Calculated properties

Crystal & Symmetry & System & Theory & Result \\
\hline
ordered Sc$_{0.75}$Ga$_{0.25}$N & P$\bar{4}$3m & - & HSE & onset of strong absorption (10 per μm) 4.434 eV; reflectance at 589 nm 16.75 %; refractive index at 589 nm 2.385; extinction coefficient at 589 nm 0.000; refractive index at 193 nm 2.490; extinction coefficient at 193 nm 1.471 \\
ZnO (zinc oxide) & - & Au$_\text{Zn}$, 1 in 18 & optB86b-vdW+U & net spin moment of the cell 0.998 μB; largest spin moment on one atom 0.332 μB \\
Fe4CoSb4 & I4/m & - & SevenNet-l3i5 (machine-learned potential) & energy of formation 0.0 eV per atom \\
RuCo$_{4}$Cu$_{9}$ & P$\bar{6}$m2 & - & HSE & density of states within about 0.4 eV of the Fermi level 0.377 states/eV per atom; spin polarisation near the Fermi level -29.95 %; largest spin moment on one atom 2.145 μB \\